Simulation summary

Within r2SCAN+rVV10//rev-vdW-DF2, CCH$_{2}$CH$_{2}$CCCHCHC* + O* -> CCHCH$_{2}$CCCHCHC* + OH* on Ru (0001) (remark: the same calculation in rev-vdW-DF2 missed its lab check) is found to have an activation energy relative to the separately adsorbed reactants of 1.80 eV. Within r2SCAN+rVV10//rev-vdW-DF2, the reaction MoCp2Cl2* + O* → MoCpCl2* + cyclo[CH(O)CHCHCHCH]* on Mo(110) (remark: the same calculation in rev-vdW-DF2 missed its lab check; the barrier may be far too high, as the path may not begin at the reactant's lowest pose; only an estimate, as no saddle converged; further bonds break past the saddle) is found to have an activation energy relative to the separately adsorbed reactants of 0.93 eV.